{"compound": "Al6P5As", "space_group": "Cm", "method": "DFT (PBE)", "density ρ [g cm⁻³]": 2.469, "mean distance to the closest neighbouring atom [Å]": 2.343, "a-axis lattice constant [Å]": 13.44, "unit-cell parameter b [Å]": 3.914, "lattice constant c [Å]": 11.20, "angle between the a and c axes of the conventional cell [deg]": 116.6}